Calculated properties

formula; case; theory; remark; result
V-doped 2H-WS2 (P63/mmc) with 3.12% of W sites substituted (5.7×10²⁰ cm⁻³); bulk layered material, neutral dopants in a periodic supercell, r2SCAN+rVV10 lattice constants of the pristine host; r2SCAN+rVV10; not checked against measurements; "mean linear lattice strain if the cell were freed -0.180 %; lattice strain along c if the cell were freed -0.717 %; lattice strain perpendicular to c if the cell were freed 0.088 %; linear lattice strain per dopant density -3.14 Å³; theoretical change in the band gap from the dopants' lattice strain alone -0.038 eV"
HfS2 (P-3m1) with Nb on 11.1% of the Hf sites (1.7×10²¹ cm⁻³); bulk layered crystal, periodic array of neutral dopants, at the undoped r2SCAN+rVV10 lattice; r2SCAN+rVV10; not checked against measurements; "mean linear lattice strain if the cell were freed -0.382 %; lattice strain along c if the cell were freed -0.052 %; lattice strain perpendicular to c if the cell were freed -0.546 %; linear lattice strain per dopant density -2.30 Å³; theoretical change in the band gap from the dopants' lattice strain alone -0.040 eV"
2H-MoSe2 (P63/mmc) with 6.25% of the Se atoms replaced by O (2.0×10²¹ cm⁻³); bulk layered material, neutral dopants in a periodic supercell, r2SCAN+rVV10 lattice constants of the pristine host; r2SCAN+rVV10; not checked against measurements; "mean linear lattice strain if the cell were freed -0.663 %; lattice strain along c if the cell were freed 0.282 %; lattice strain perpendicular to c if the cell were freed -1.135 %; linear lattice strain per dopant density -3.28 Å³; theoretical change in the band gap from the dopants' lattice strain alone 0.033 eV"
Ge-doped GaSb (F-43m, 6.25% of Ga sites substituted, 1.1×10²¹ cm⁻³); neutral dopants in a periodic supercell, undoped r2SCAN+rVV10 lattice parameters; r2SCAN; rough, as the carriers share unlike valleys; "mean linear lattice strain if the cell were freed 0.294 %; linear lattice strain per dopant density 2.68 Å³"
cubic SrTiO3 (Pm-3m) doped with Nb on 12.5% of the Ti sites (2.1×10²¹ cm⁻³); host at its undoped r2SCAN lattice constants, with an ordered array of neutral impurities; r2SCAN; "not checked against measurements; forms that distort the whole host were lower"; "mean linear lattice strain if the cell were freed 0.444 %; linear lattice strain per dopant density 2.12 Å³; theoretical change in the band gap from the dopants' lattice strain alone -0.030 eV"
bulk GaN (P63mc) in which bismuth occupies 6.25% of the nitrogen positions (impurity density 2.7×10²¹ cm⁻³); host at its undoped r2SCAN lattice constants, with an ordered array of neutral impurities; r2SCAN; not checked against measurements; "mean linear lattice strain if the cell were freed 2.543 %; lattice strain along c if the cell were freed 2.874 %; lattice strain perpendicular to c if the cell were freed 2.377 %; linear lattice strain per dopant density 9.26 Å³; theoretical change in the band gap from the dopants' lattice strain alone -0.528 eV"
P63mc 4H-SiC with 6.25% Cd occupancy of the Si sublattice (3.0×10²¹ cm⁻³); supercell with periodic neutral dopants, hexagonal site neighbouring 4 C, lattice constants from r2SCAN for the undoped host, 3m site; r2SCAN; "not checked against measurements; another form is close in energy, and other methods may prefer it"; "mean linear lattice strain if the cell were freed 1.003 %; lattice strain along c if the cell were freed 1.674 %; lattice strain perpendicular to c if the cell were freed 0.668 %; linear lattice strain per dopant density 3.32 Å³; theoretical change in the band gap from the dopants' lattice strain alone -0.049 eV"
Hf-doped 2H-MoSe2 (P63/mmc) with 4.17% of Mo sites substituted (6.7×10²⁰ cm⁻³); bulk layered material, neutral dopants in a periodic supercell, r2SCAN+rVV10 lattice constants of the pristine host; r2SCAN+rVV10; "not checked against measurements; rough, as the carriers share unlike valleys"; "mean linear lattice strain if the cell were freed 0.123 %; lattice strain along c if the cell were freed -0.827 %; lattice strain perpendicular to c if the cell were freed 0.598 %; linear lattice strain per dopant density 1.83 Å³; theoretical change in the band gap from the dopants' lattice strain alone -0.051 eV"
cadmium-doped SiGe (F-43m) with a dopant concentration of 3.7×10²⁰ atoms/cm³ (1.56% of the germanium replaced); neutral dopants arranged periodically in an ordered alloy, cell fixed to the undoped r2SCAN cell; r2SCAN; not checked against measurements; "mean linear lattice strain if the cell were freed 0.107 %; linear lattice strain per dopant density 2.91 Å³; theoretical change in the band gap from the dopants' lattice strain alone 0.005 eV"
silicon-doped InSb (F-43m) with a dopant concentration of 2.3×10²⁰ atoms/cm³ (1.56% of the antimony replaced); neutral dopants in a periodic supercell, undoped r2SCAN+rVV10 lattice parameters; r2SCAN; not checked against measurements; "mean linear lattice strain if the cell were freed -0.140 %; linear lattice strain per dopant density -6.19 Å³; theoretical change in the band gap from the dopants' lattice strain alone 0.026 eV"
Te-doped 2H-WS2 (P63/mmc) with 2.08% of S sites substituted (7.7×10²⁰ cm⁻³); bulk layered material, neutral dopants in a periodic supercell, r2SCAN+rVV10 lattice constants of the pristine host; r2SCAN+rVV10; not checked against measurements; "mean linear lattice strain if the cell were freed 0.425 %; lattice strain along c if the cell were freed 0.902 %; lattice strain perpendicular to c if the cell were freed 0.187 %; linear lattice strain per dopant density 5.55 Å³; theoretical change in the band gap from the dopants' lattice strain alone 0.045 eV"
MgZnO2 (Pmc21) with W on 6.25% of the Zn sites (1.3×10²¹ cm⁻³); ordered alloy, periodic array of neutral dopants, at the undoped r2SCAN lattice, site symmetry 1; r2SCAN; "not checked against measurements; another form is close in energy, and other methods may prefer it"; "mean linear lattice strain if the cell were freed 0.306 %; lattice strain along a if the cell were freed -0.056 %; lattice strain along b if the cell were freed 0.891 %; lattice strain along c if the cell were freed 0.082 %; linear lattice strain per dopant density 2.31 Å³; theoretical change in the band gap from the dopants' lattice strain alone -0.036 eV"
Tc-doped 2H-WSe2 (P63/mmc) with 4.17% of W sites substituted (6.7×10²⁰ cm⁻³); bulk layered crystal, periodic array of neutral dopants, at the undoped r2SCAN+rVV10 lattice, site symmetry mm2; r2SCAN+rVV10; "not checked against measurements; another form is close in energy, and other methods may prefer it"; "mean linear lattice strain if the cell were freed -0.001 %; lattice strain along c if the cell were freed -0.068 %; lattice strain perpendicular to c if the cell were freed 0.033 %; linear lattice strain per dopant density -0.01 Å³; theoretical change in the band gap from the dopants' lattice strain alone -0.004 eV"
lead-doped SiGe (F-43m) with a dopant concentration of 3.7×10²⁰ atoms/cm³ (1.56% of the silicon replaced); neutral dopants arranged periodically in an ordered alloy, cell fixed to the undoped r2SCAN cell; r2SCAN; not checked against measurements; "mean linear lattice strain if the cell were freed 0.193 %; linear lattice strain per dopant density 5.28 Å³; theoretical change in the band gap from the dopants' lattice strain alone 0.009 eV"